DFT results

Experimentally, Tl3AsS4 (Pnma) has a refractive index of 2.63 (single crystal, at 1150 nm, light polarisation listed as parallel, [001] acoustic wave) and a refractive index of 2.83 (at 633 nm, along c). We ran r2SCAN+rVV10 shifted to the HSE06 gap on Tl3AsS4 in Pnma and found that its refractive index at 589 nm (along a) is 2.96, its refractive index at 589 nm (along b) is 2.89 and its refractive index at 589 nm (along c) is 2.94.
We ran r2SCAN+U shifted to the HSE06 gap on Cs₂BaCo₂O₆ in No. 12 and found that its refractive index at 589 nm (perpendicular to the ab plane) is 1.63, its refractive index at 589 nm (along b) is 2.03 and its refractive index at 589 nm (along a) is 2.23.
We ran r2SCAN shifted to the HSE06 gap on KDyP4O12 in C2/c and found that its refractive index at 589 nm (along b) is 1.61, its refractive index at 589 nm (at 7° from a) is 1.61 and its refractive index at 589 nm (nearly perpendicular to the ab plane) is 1.64.
We ran r2SCAN+rVV10 shifted to the HSE06 gap on WMoSeS₃ in No. 187 and found that its refractive index at 589 nm (across c) is 4.92 and its refractive index at 589 nm (along c) is 3.17.